Computed values

* Ti2Si3C5 (space group Imm2, no. 44): DFT (PBEsol) (remark: doubtful) reciprocal of the direction-averaged inverse hole effective mass 0.811 m₀